Computed values

[r2SCAN+U] NaFe(TeO3)2 in Pbca: electrons per atom (filled shells, O 2p) = 5.1, band centre from the valence band top (filled shells, O 2p) = -2.70 eV
[r²SCAN] Y2Co2SnGeC in Cm: nearest neighbours (Co–C) = 1.75 Å, nearest neighbours (Co–Ge) = 2.37 Å, nearest neighbours (Co–Sn) = 2.51 Å, nearest neighbours (Y–C) = 2.58 Å